Simulation summary

crystal	space group	method	E<sub>f</sub> [eV/atom]	expt.
PdAl<sub>2</sub>Se<sub>3</sub>	Cc, monoclinic	r²SCAN	-0.72	-
Rb<sub>7</sub>LiHf<sub>22</sub>Te<sub>48</sub>	P1, triclinic	r2SCAN+rVV10	-1.01	-
Hf<sub>3</sub>NiPt<sub>2</sub>	C2/c, monoclinic	r²SCAN	-0.97	-
Sc<sub>24</sub>Mg<sub>8</sub>B<sub>32</sub>F<sub>3</sub>	P3m1, trigonal	r²SCAN	-0.88	-
CrCo2Pd4	C2/m	r²SCAN	-0.01	-
MgMnN2	Pnma	r²SCAN	-0.64	-
CdIn<sub>32</sub>Sn<sub>8</sub>S<sub>31</sub>	P1, triclinic	HSEsol	-0.56	-
InSnTe<sub>2</sub>	R-3m, rhombohedral	r²SCAN	-0.31	-
InF (indium monofluoride)	Cmcm, orthorhombic	optB86b-vdW	-1.72	-
Ag<sub>15</sub>AuGa<sub>8</sub>B<sub>8</sub>O<sub>32</sub>	I-4, tetragonal	r2SCANh	-1.48	-
Sc<sub>5</sub>As<sub>4</sub>S<sub>2</sub>	C2/m, monoclinic	r²SCAN	-1.59	-
ordered AcSb<sub>0.5</sub>As<sub>0.5</sub>	R-3m, rhombohedral	r2SCAN+rVV10	-1.62	-
MgZrF<sub>6</sub> (magnesium hexafluorozirconate)	R-3, rhombohedral	r²SCAN	-3.97	-
HgZnTe2	I-42d	r2SCAN+rVV10	-0.34	-
Li2Zr3Ta2C4N2	R-3m	r²SCAN	-1.05	-
Ti3Au2C2	R-3m	r²SCAN	-0.77	-
Mn<sub>6</sub>AlSi	P4/mmm, tetragonal	r²SCAN	-0.23	-
Ac<sub>2</sub>FeAlO<sub>6</sub>	R-3, rhombohedral	r2SCAN+U	-3.26	-
NaLiAl<sub>3</sub>SbTe<sub>4</sub>	P1, triclinic	r2SCAN+rVV10	-0.64	-
Bi2Mg7Be16Te23	P1	HSEsol	-0.53	-
Li<sub>2</sub>MgSiSe<sub>4</sub>	I-4, tetragonal	r²SCAN	-1.14	-
MgZnWO5	C2/m	r²SCAN	-2.29	-
Ca<sub>6</sub>Bi<sub>2</sub>S<sub>9</sub>	P-31m, trigonal	r2SCAN+rVV10	-1.85	-
Na<sub>3</sub>GaWN<sub>4</sub>	Pnna, orthorhombic	PBEsol	-0.35	-
K<sub>40</sub>Cu<sub>7</sub>AsO<sub>16</sub>Se<sub>8</sub>	Imm2, orthorhombic	HSEsol	-1.15	-
Sr<sub>2</sub>Hf<sub>6</sub>N<sub>9</sub>	P-31m, trigonal	r²SCAN	-1.79	-
NiAs-type vanadium phosphide	-	r²SCAN	-0.92	formation enthalpy = -255.2 kJ/mol (298 K)
MgHfF<sub>6</sub>	R-3, rhombohedral	r²SCAN	-4.00	-
Ir<sub>7</sub>Al<sub>6</sub>Si<sub>8</sub>	Im-3m, cubic	r²SCAN	-0.61	-
Sc<sub>2</sub>CuAu	Fm-3m, cubic	r²SCAN	-0.57	-
CaAl<sub>2</sub>O<sub>4</sub> (monocalcium aluminate)	P2<sub>1</sub>/m, monoclinic	HSE06	-3.16	CaAl2O4 (monoclinic, P21/c): formation enthalpy = -2323 kJ/mol
Ra2P	I-42d	r2SCAN+D4	-0.87	-